DFT results

Within r²SCAN+rVV10, calibrated, La3SnN (Pm-3m) is found to have a δIS(¹¹⁹Sn) of 1.76 mm/s.

Within DFT-r2SCAN, tetragonal YCu4Si3 (P4/mmm) is found to have a formation energy per atom of -0.38 eV atom⁻¹.

Within DFT-r2SCAN, NiInF6 (R-3) is found to have a theoretical minimum vertical gap between the valence and conduction bands of 1.16 eV.

tetragonal Ag6GeO4(SO4) (I4_1/amd) was studied in DFT-r2SCAN, where its compression modulus equals 80 GPa.

Within DFT-r2SCAN, cubic Sc4C3 (I-43d) is found to have a crystallographic density Dx of 3.84 g/cm^3, a formation energy with respect to competing phases of -46 meV atom⁻¹ and a cohesive energy per atom of 6.21 eV atom⁻¹.

Within DFT-r2SCAN, CaFe2O4-type BaLa2O4 is found to have an optical dielectric constant calculated with r2SCAN of 4.25.

Mg2HgTe3 (Imm2) (temperature: 300) was studied in Boltzmann equation in r²SCAN+rVV10, where its κl,avg (300 K, phonon BTE, r2SCAN) equals 1.70 W m⁻¹ K⁻¹, its lattice thermal conductivity along the least conductive direction at 300 K (BTE, r2SCAN) equals 1.42 W m⁻¹ K⁻¹, its max-to-min anisotropy ratio of the phonon thermal conductivity at 300 K from r²SCAN BTE calculations equals 1.48, its average phonon linewidth-to-frequency ratio at 300 K from the Boltzmann transport equation with r2SCAN equals 2.93 % and its proportion of κL due to wave-like phonon tunnelling at 300 K (Boltzmann equation, r2SCAN) equals 4.24 %.

Within r²SCAN+rVV10, tetragonal SrGeN (P4/nmm) is found to have a compression modulus of 73 GPa.

D022 NbPd3 was studied in DFT-r2SCAN, where its magnetic moment per atom equals 0.00 μB per atom.

Experiment gives MgCu2 (Fd-3m) a resistivity of 5.24 μΩ cm (298 K, printed as conductivity). Within phonons alone in r²SCAN, at 300 K, C15 MgCu2 is found to have a r2SCAN electron mean free path at 300 K, including any spin-orbit correction of 18.6 nm and a resistivity due to electron-phonon scattering at 300 K of 4.67 μΩ-cm.

KPb4Se5 (C2/m) was studied in DFT-r2SCAN, where its crystallographic density Dx equals 7.07 g/cm^3, its formation energy with respect to competing phases equals 29 meV atom⁻¹, its cohesive energy per atom equals 3.21 eV atom⁻¹ and its DOS at EF equals 0.60 per eV per atom.

orthorhombic Ag2SnTe2Se (Cmc2_1) was studied in HSE06+D3, where its theoretical band gap equals 0.66 eV.

monoclinic Cu2MgSiSe2S2 (C2) was studied in r²SCANh, where its high-frequency relative permittivity equals 6.04, its min ω_opt(Γ) equals 65 cm^-1 and its maximum zone-center phonon frequency with LO-TO splitting equals 506 cm^-1.

Within DFT-r2SCAN, cubic NaSr4B3N6 (Im-3m) is found to have a κ_lat along the a axis at 300 K from the phonon Boltzmann equation in r2SCAN of 3.87 W m⁻¹ K⁻¹, a lattice thermal conductivity along the b axis at 300 K (BTE, r2SCAN) of 3.87 W m⁻¹ K⁻¹, a lattice thermal conductivity along [001] at 300 K obtained by solving the BTE with r2SCAN force constants of 3.87 W m⁻¹ K⁻¹, a Λ at κ_cum/κL = 0.5 (r2SCAN phonon BTE, 300 K) of 16.1 nm, an average lattice thermal conductivity κL at 300 K without isotope scattering (Boltzmann transport equation, r2SCAN) of 3.89 W m⁻¹ K⁻¹ and a four-phonon scattering rate of heat-carrying phonons normalized to their total rate at 300 K (Boltzmann equation, r2SCAN functional) of 11.5 %.

rhombohedral Ta6C3N (R3) was studied in DFT-r2SCAN, where its V/N equals 12.7 A^3/atom.

LaAuO2 (P63/mmc) was studied in DFT-r2SCAN, where its theoretical band gap equals 2.91 eV.

Within DFT-r2SCAN, tetragonal Ti4ZnIn3 (P4/mmm) is found to have a compression modulus of 103 GPa.

Within DFT-r2SCAN, the (2 1 1) face of cubic ZrFe4Al (F-43m) is found to have a surface energy γ of 2.22 J/m².

Within Boltzmann equation in the hybrid HSE06, chalcopyrite MgSnP2 is found to have a relative weight of the Wigner coherence term in κ_lat at 300 K (BTE with the HSE06 hybrid functional) of 0.63 %, a ratio of maximum to minimum directional lattice thermal conductivity at 300 K from the Boltzmann transport equation with HSE06 of 1.17, a lowest directional lattice thermal conductivity at 300 K from the Boltzmann transport equation with HSE06 of 19.20 W m⁻¹ K⁻¹, an avg. phonon linewidth/frequency (300 K, BTE, HSE06) of 0.72 % and an average lattice thermal conductivity at 300 K (HSE06) of 20.3 W m⁻¹ K⁻¹.

skutterudite Sn3Ir2S3 (temperature: 300, mass of: S, mass: 79.0) was studied in Boltzmann equation in r²SCAN, with S's mass set to 79, where its Tr(κph)/3 at T = 300 K from the phonon Boltzmann equation at the r2SCAN level, with one atomic species assigned a different mass equals 6.94 W m⁻¹ K⁻¹, its r2SCAN Boltzmann-transport lattice thermal conductivity κl along the best-conducting direction at 300 K after mass substitution on one element equals 7.51 W m⁻¹ K⁻¹, its minimum over directions of the lattice thermal conductivity κl at 300 K from r2SCAN Boltzmann transport with mass substitution on one element equals 6.66 W m⁻¹ K⁻¹, its lattice thermal conductivity anisotropy κ_max/κ_min at 300 K with one element's mass changed (BTE, r2SCAN) equals 1.13, its isotopically pure average lattice thermal conductivity at 300 K (r2SCAN, BTE, one element's mass changed) equals 7.02 W m⁻¹ K⁻¹ and its mean phonon Γ/ω at 300 K (r2SCAN BTE, atomic mass of one species altered) equals 0.50 %.

The (1 3 2) face of orthorhombic ZrTi2Ni (Cmcm) (no spin) was studied in DFT-r2SCAN, where its surface energy γ equals 2.20 J/m².

orthorhombic Ta6W5Fe (Immm) was studied in DFT-r2SCAN, where its width of the energy window where the principal components of Re ε differ in sign equals 0.00 eV, its chroma equals 4, its L* colour parameter equals 78, its a* equals 2, its CIELAB b* equals 3 and its lowest plasma energy ħω_p over all polarisations equals 4.65 eV.

Within DD-r²SCANH, tetragonal LiScO2 (I4_1/amd) is found to have a theoretical band gap of 6.95 eV.

Within DFT-r2SCAN, rhombohedral GeAs3S6 (R3) is found to have a width of the transparency window above the lowest plasmon of 0.20 eV, a width of the energy window where the principal components of Re ε differ in sign of 0.03 eV, a chroma of 7, a L* colour parameter of 59, an a* of 4 and a CIELAB b* of -6.